Nb4CN3 (Cmmm) by AM05 -> average DOS within approximately ±0.2 eV of the Fermi level 0.400 states/eV per atom
In1 Se4 Ta1 (P-6m2), under 1 GPa by optB88-vdW -> average DOS within approximately ±0.2 eV of the Fermi level 0.819 states/eV per atom
Ge1 Pd2 Pt2 Si3 (Pm), uniaxially strained by -2.25% along [010], zero transverse strain by PBE -> average DOS within approximately ±0.2 eV of the Fermi level 0.276 states/eV per atom
Ca2 Hg1 Sb1 (Fm-3m) by LDA -> average DOS within approximately ±0.2 eV of the Fermi level 0.699 states/eV per atom, average Fermi velocity 5.761 10⁵ m/s, Voigt–Reuss–Hill shear modulus 16.83 GPa, Hill-averaged Young's modulus 45.55 GPa, c11 60.37 GPa, c12 47.30 GPa
Al3 Ir1 Ni1 Ru1 (P4mm) by LDA -> average DOS within approximately ±0.2 eV of the Fermi level 0.281 states/eV per atom
Mo1 N2 Zr1 (P4/mmm) by PBEsol -> average DOS within approximately ±0.2 eV of the Fermi level 0.629 states/eV per atom, average Fermi velocity 5.071 10⁵ m/s
Co1 Ge1 Ni1 Si1 (P21) by PBE -> average DOS within approximately ±0.2 eV of the Fermi level 0.443 states/eV per atom
Al5 Cu3 Ni2 (P4/mmm), sheared by +1.5% between the [001] and [100] axes by PBEsol -> average DOS within approximately ±0.2 eV of the Fermi level 0.226 states/eV per atom
Ge1 Si7 (R3) by optB88-vdW -> average DOS within approximately ±0.2 eV of the Fermi level 0.094 states/eV per atom
Ge1 Si1 W1 (I4mm) by PBE -> average DOS within approximately ±0.2 eV of the Fermi level 0.176 states/eV per atom, average Fermi velocity 4.766 10⁵ m/s, Voigt–Reuss–Hill shear modulus 150.3 GPa, Hill-averaged Young's modulus 355.2 GPa, c11 347.7 GPa, c12 116.5 GPa
Ba2CaOsO6 (Fm-3m), at 3 GPa by PBE -> average DOS within approximately ±0.2 eV of the Fermi level 0.464 states/eV per atom, degree of spin polarisation around E_F 76.48 %, largest single-site spin moment (m_max) 1.214 μ_B
LiPtF6 (R-3), +1.5% biaxial strain in the (0001) plane by LDA -> average DOS within approximately ±0.2 eV of the Fermi level 0.963 states/eV per atom
C3 Hf3 Pb1 Sn1 (P3m1), under 6 GPa by r2SCAN -> average DOS within approximately ±0.2 eV of the Fermi level 0.195 states/eV per atom
VSnSe4 (P-3m1), +1.5% uniaxial strain along [11-20] by LDA (VWN) -> average DOS within approximately ±0.2 eV of the Fermi level 0.471 states/eV per atom, degree of spin polarisation around E_F 65.08 %, largest single-site spin moment (m_max) 1.196 μ_B
N1 Ti1 W1 (Cm) by LDA -> average DOS within approximately ±0.2 eV of the Fermi level 0.378 states/eV per atom
TiTaTe4 (P-3m1), -4.5% uniaxial strain along [11-20], other dimensions held by PBE+D3(BJ) -> average DOS within approximately ±0.2 eV of the Fermi level 0.615 states/eV per atom, strain energy 19.54 meV/atom, axial stress under uniaxial loading (tensile positive) -5.399 GPa
Ir1 Ni3 Si2 (P-3m1) by PBEsol -> average DOS within approximately ±0.2 eV of the Fermi level 0.407 states/eV per atom
Ba1 Ca1 Cr2 O6 (P4/mmm), under biaxial strain of -2% in the (001) plane by PBEsol (remark: not the ground state) -> average DOS within approximately ±0.2 eV of the Fermi level 0.688 states/eV per atom, degree of spin polarisation around E_F 79.38 %, mean in-plane normal stress in the tension-positive convention -4.377 GPa
TaMoSe4, sheet by LDA (VWN) -> average DOS within approximately ±0.2 eV of the Fermi level 0.582 states/eV per atom
Hf1 Si2 Ti1 (Pmc21), uniaxially strained by +2.4% along [100], zero transverse strain by LDA (VWN) -> average DOS within approximately ±0.2 eV of the Fermi level 0.273 states/eV per atom
CoNi2Si6 (Immm), +2% uniaxial strain along [010] by PBEsol -> average DOS within approximately ±0.2 eV of the Fermi level 0.150 states/eV per atom, strain energy 1.811 meV/atom, axial stress under uniaxial loading (tensile positive) 2.492 GPa
B3 Fe1 N4 (P-6m2), under 1.5 GPa by PBE+D3(BJ) -> average DOS within approximately ±0.2 eV of the Fermi level 0.164 states/eV per atom
Ge1 Sn1 (Cm), under biaxial strain of -0.5% in the (001) plane by PBE -> average DOS within approximately ±0.2 eV of the Fermi level 0.430 states/eV per atom, strain energy 0.486 meV/atom, mean in-plane normal stress in the tension-positive convention -0.520 GPa
PbRuAs2 (R3m), at 4 GPa by PW91 -> average DOS within approximately ±0.2 eV of the Fermi level 0.753 states/eV per atom, average Fermi velocity 4.070 10⁵ m/s
Ge3 Si3 Sn2 (Cm), +1% strain applied along the [100] axis by vdW-DF2 -> average DOS within approximately ±0.2 eV of the Fermi level 0.071 states/eV per atom, strain energy 0.833 meV/atom, axial stress under uniaxial loading (tensile positive) 0.914 GPa
TiMoSi (P-62m) by r2SCAN -> average DOS within approximately ±0.2 eV of the Fermi level 0.841 states/eV per atom
Ag1 Al1 Cu1 (P3m1), +1.2% strain applied along the [0001] axis by PBE -> average DOS within approximately ±0.2 eV of the Fermi level 0.305 states/eV per atom, average Fermi velocity 9.289 10⁵ m/s
Fe3 Ga1 Mn3 Si1 (R3m) by PBE (remark: doubtful) -> average DOS within approximately ±0.2 eV of the Fermi level 0.586 states/eV per atom, degree of spin polarisation around E_F 69.00 %, largest single-site spin moment (m_max) 2.473 μ_B
S2 Sn1 Ta1 Te2 (P-6m2) by PBE+D3(BJ) -> average DOS within approximately ±0.2 eV of the Fermi level 0.567 states/eV per atom
CoNiSbI (P3m1) by r2SCAN -> average DOS within approximately ±0.2 eV of the Fermi level 0.649 states/eV per atom, average Fermi velocity 3.264 10⁵ m/s
rock-salt lanthanum monosulphide (Fm-3m) by PBE -> average DOS within approximately ±0.2 eV of the Fermi level 0.578 states/eV per atom, average Fermi velocity 6.896 10⁵ m/s
S2 Sb1 Se2 Ta1 (P-6m2), -1% strain applied along the [11-20] axis by PBE+D3(BJ) -> average DOS within approximately ±0.2 eV of the Fermi level 0.590 states/eV per atom, strain energy 0.863 meV/atom, axial stress under uniaxial loading (tensile positive) -1.243 GPa